AlNb₃Mg₂B₁₂ (space group P6/mmm, #191), spin-orbit: if heavy
functional: isotropic Eliashberg theory in r²SCAN
isotropic Eliashberg T_c (r2SCAN, SOC-corrected where applicable): 1.7 K

perovskite AlSc₃N
functional: isotropic Eliashberg theory in r²SCAN
isotropic Eliashberg T_c (r2SCAN, SOC-corrected where applicable): 0.0 K

Zn₂Ni₄CoSi₈ (space group I4/mmm, #139), spin-orbit: if heavy
functional: isotropic Eliashberg theory in r²SCAN
isotropic Eliashberg T_c (r2SCAN, SOC-corrected where applicable): 0.4 K

Nb₂ZrO (space group P4/nmm, #129), spin-orbit: if heavy
functional: isotropic Eliashberg theory in r²SCAN
isotropic Eliashberg T_c (r2SCAN, SOC-corrected where applicable): 17.4 K

NiTaB₂ (space group C2/m, #12), spin-orbit: if heavy
functional: Eliashberg theory (on r²SCAN's linear response, with PBEsol's spin-orbit correction)
isotropic Eliashberg T_c (r2SCAN, SOC-corrected where applicable): 0.0 K
T_c (anisotropic Eliashberg, r2SCAN, any SOC correction included): 0.1 K
r2SCAN electron-phonon coupling constant λ including any spin-orbit correction: 0.32
α²F-weighted log-average phonon energy from r2SCAN, including any correction for SOC: 31.3 meV
Sommerfeld coefficient γ (r2SCAN, SOC-corrected where applicable): 4.94 mJ/(mol K²)
r2SCAN λ⟨ω²⟩ with spin-orbit correction where applied: 683 meV²

Zn₂Ag₃La (space group P6/mmm, #191), spin-orbit: if heavy
functional: isotropic Eliashberg theory in r²SCAN
isotropic Eliashberg T_c (r2SCAN, SOC-corrected where applicable): 0.8 K

NiCoNb₄ (space group P4/mcc, #124), spin-orbit: if heavy
functional: isotropic Eliashberg theory in r²SCAN
isotropic Eliashberg T_c (r2SCAN, SOC-corrected where applicable): 3.5 K

Tl₅HgZrLu (space group P4/mmm, #123), spin-orbit: if heavy
functional: Eliashberg theory (on r²SCAN's linear response, with PBEsol's spin-orbit correction)
isotropic Eliashberg T_c (r2SCAN, SOC-corrected where applicable): 2.9 K
T_c (anisotropic Eliashberg, r2SCAN, any SOC correction included): 2.9 K
r2SCAN electron-phonon coupling constant λ including any spin-orbit correction: 0.83
α²F-weighted log-average phonon energy from r2SCAN, including any correction for SOC: 6.4 meV
Sommerfeld coefficient γ (r2SCAN, SOC-corrected where applicable): 17.31 mJ/(mol K²)
defect-free London length λ_L calculated with r2SCAN, including the spin-orbit correction if any: 59 nm

Cs7Ag3 (space group P-3m1), spin-orbit: if heavy
functional: isotropic Eliashberg theory in r²SCAN
remark: relaxed again to a volume 9% larger than its try's
isotropic Eliashberg T_c (r2SCAN, SOC-corrected where applicable): 0.0 K

LiC₅ (space group C2/m, #12), spin-orbit: if heavy
functional: isotropic Eliashberg theory in r²SCAN
isotropic Eliashberg T_c (r2SCAN, SOC-corrected where applicable): 1.2 K

CsCl-type BePd, spin-orbit: if heavy
functional: isotropic Eliashberg theory in r²SCAN
isotropic Eliashberg T_c (r2SCAN, SOC-corrected where applicable): 0.6 K

Nb₂Ti (space group P3̄m1, #164), spin-orbit: if heavy
functional: isotropic Eliashberg theory in r²SCAN
isotropic Eliashberg T_c (r2SCAN, SOC-corrected where applicable): 18.2 K